Calculated properties

When a metal-ferroelectric-metal stack of (001)-oriented Pca2_1 Hf$_{0.5}$Zr$_{0.5}$O$_2$ and Ni(001) electrodes at zero bias (6 cation planes thick, ordered alloy, fcc Ni strained to fit the film, abrupt single-domain model, polarization counted from cubic fluorite, at the interface that the polarization points toward) is calculated with r²SCAN+rVV10 (remark: not checked against measurements), the Zr(film)–Ni(electrode) contacts per unit interface area is 20.8 per nm², the d$_{min}$(Zr_film–Ni_electrode) is 2.56 Å and the average Zr(film)–Ni(electrode) contact distance is 3.13 Å.